Simulation summary

Formula  Symmetry  Case  Theory  Result
AgVO3  P1  Hg substituting for Ag (site 2 of 4), 1 in 8  GAM  net spin moment of the cell 0.999 μB; largest spin moment on one atom 0.270 μB
CsKPb2Br6  Amm2  -  r2SCAN+D3(BJ)  mean electron mass 0.61 m_e
orthorhombic NiTiSi  Pnma  neutral point defect V<sub>Ti</sub>, 24-atom cell, from the pure elements  DFT-PBEsol  defect formation energy 3.85 eV
rhombohedral CoLa<sub>2</sub>Ba<sub>2</sub>Te<sub>2</sub>O<sub>12</sub>  R-3  neutral point defect Co<sub>La</sub>, 38-atom cell, from the pure elements  DFT-PBEsol  defect formation energy 9.15 eV
chalcopyrite copper indium telluride  -  point defect Ni<sub>Cu</sub>, 1 in 10  r2SCAN+rVV10  substitution energy 0.56 eV
AlMn<sub>2</sub>Mo  -  (110) film, about 8 Å thick, with Ga for the outermost Al  DFT-PBEsol  mean distance to the nearest neighbour 2.473 Å; height between the outermost atoms 6.780 Å; distance from a replaced site to the nearest atom of the rest of the film 2.562 Å
Cs3AuO  P63/mmc  (10-10) surface, 6.7 Å film  DFT-r2SCAN  mean distance to the nearest neighbour 2.975 Å; distance between the film's outermost nuclei 4.276 Å; shortest distance between two atoms 2.779 Å
Sr4HfO6  R-3c  neutral Hf vacancy, 44-atom cell  DFT-PBEsol  theoretical widest gap near the Fermi level 3.756 eV; theoretical gap between filled and empty levels 0.000 eV
MgLa3Al2  P4/mmm  -  DFT-r2SCAN  energy of formation -0.30 eV/atom
orthorhombic Pt<sub>4</sub>Ba<sub>2</sub>AsP  F222  -  PET-MAD-S 1.6 (machine-learned potential)  energy of mixing from BaPt2P and BaPt2As in the I41/amd structure -6.061 meV/atom
Cd2HgSe3  P21  neutral Hg vacancy, 24-atom cell  DFT-HSE06  theoretical widest gap near the Fermi level 1.044 eV; theoretical gap between filled and empty levels 0.000 eV
orthorhombic SnHfO<sub>4</sub>  Cmmm  -  DFT-r2SCAN  volume 12.4 Å³/atom